First-principles data

Formula & Symmetry & Method & Result \\
\hline
Ce2US6 & Immm, no. 71 & r2SCAN & electron occupation of the 3p subshell per sulfur atom 4.4; DOS-weighted average of E − E_VBM over occupied S 3p states -2.65 eV \\
AgHgInF6 & P42nm, no. 102 & r2SCAN & electron occupation of the 5p subshell per indium atom 0.5; DOS-weighted average of E − E_VBM over occupied In 5p states -4.91 eV; electron occupation of the 2p subshell per fluorine atom 5.6; DOS-weighted average of E − E_VBM over occupied F 2p states -4.13 eV \\
La5Tc2O12 & C2/m, no. 12 & r2SCAN & electron occupation of the 2p subshell per oxygen atom 4.8; DOS-weighted average of E − E_VBM over occupied O 2p states -3.15 eV \\
CePd2Al8 & C2/m, no. 12 & r2SCAN & electron occupation of the 5d subshell per cerium atom 2.5; band center ε_5d − E_F of occupied Ce states -2.59 eV; electron occupation of the 4f subshell per cerium atom 1.2; band center ε_4f − E_F of occupied Ce states -0.37 eV; electron occupation of the 4d subshell per palladium atom 9.3; band center ε_4d − E_F of occupied Pd states -4.55 eV \\
C4H8MnN2O6 & C2/c, no. 15 & r2SCAN+U+rVV10 & electron occupation of the 2p subshell per carbon atom 2.0; DOS-weighted average of E − E_VBM over occupied C 2p states -7.14 eV; electron occupation of the 2p subshell per oxygen atom 4.8; DOS-weighted average of E − E_VBM over occupied O 2p states -4.39 eV \\
Sc2Co5AlB2 & P4/mbm & r2SCAN & electron occupation of the 3d subshell per scandium atom 2.0; band center ε_3d − E_F of occupied Sc states -2.39 eV; electron occupation of the 3d subshell per cobalt atom 7.9; band center ε_3d − E_F of occupied Co states -1.94 eV; electron occupation of the 3p subshell per aluminum atom 2.5; band center ε_3p − E_F of occupied Al states -3.28 eV \\
BaFeP2O7 & P21/c, no. 14 & r2SCAN+U & electron occupation of the 2p subshell per oxygen atom 5.1; DOS-weighted average of E − E_VBM over occupied O 2p states -4.30 eV \\
LaRhPdIn2 & P4/nmm, no. 129 & r2SCAN & electron occupation of the 5d subshell per lanthanum atom 1.9; band center ε_5d − E_F of occupied La states -2.34 eV; electron occupation of the 4f subshell per lanthanum atom 0.2; band center ε_4f − E_F of occupied La states -1.64 eV; electron occupation of the 4d subshell per palladium atom 9.3; band center ε_4d − E_F of occupied Pd states -3.21 eV \\
Au2HfTe3 & P21/m & r2SCAN+rVV10 & electron occupation of the 5p subshell per tellurium atom 4.3; band center ε_5p − E_F of occupied Te states -3.60 eV \\
SrHfAs2 & R3m, no. 160 & r2SCAN+rVV10 & electron occupation of the 5d subshell per hafnium atom 2.7; electron occupation of the 4s subshell per arsenic atom 1.6; band center ε_4s − E_F of occupied As states -10.60 eV; electron occupation of the 4p subshell per arsenic atom 4.2; band center ε_4p − E_F of occupied As states -2.55 eV \\
BaSn4Bi2 & C2/m, no. 12 & r2SCAN+rVV10 & electron occupation of the 6s subshell per bismuth atom 1.9; band center ε_6s − E_F of occupied Bi states -10.80 eV; electron occupation of the 6p subshell per bismuth atom 3.4; band center ε_6p − E_F of occupied Bi states -2.53 eV \\
CaFe2O2(PO4)2 & Fddd, no. 70 & r2SCAN+U & electron occupation of the 3d subshell per iron atom 5.6; band center ε_3d − E_F of occupied Fe states -6.22 eV; electron occupation of the 3p subshell per phosphorus atom 1.0; band center ε_3p − E_F of occupied P states -5.73 eV; electron occupation of the 2p subshell per oxygen atom 5.0; band center ε_2p − E_F of occupied O states -3.34 eV \\
Li4AgGaAl2 & P-4m2 & r2SCAN & electron occupation of the 3p subshell per aluminum atom 2.7; band center ε_3p − E_F of occupied Al states -2.43 eV \\
Ca3LaZn4 & P4/mmm, no. 123 & r2SCAN & electron occupation of the 5d subshell per lanthanum atom 3.4; band center ε_5d − E_F of occupied La states -1.51 eV; electron occupation of the 4f subshell per lanthanum atom 0.2; band center ε_4f − E_F of occupied La states -0.80 eV; electron occupation of the 3d subshell per zinc atom 10; band center ε_3d − E_F of occupied Zn states -7.18 eV \\
CeFeGe3 & I4mm, no. 107 & r2SCAN & electron occupation of the 4s subshell per germanium atom 1.4; band center ε_4s − E_F of occupied Ge states -8.52 eV; electron occupation of the 4p subshell per germanium atom 2.6; band center ε_4p − E_F of occupied Ge states -3.20 eV \\
Ca2Pt2In3Ga & Cm, no. 8 & r2SCAN & electron occupation of the 4s subshell per gallium atom 1.3; band center ε_4s − E_F of occupied Ga states -6.43 eV; electron occupation of the 4p subshell per gallium atom 2.4; band center ε_4p − E_F of occupied Ga states -2.98 eV \\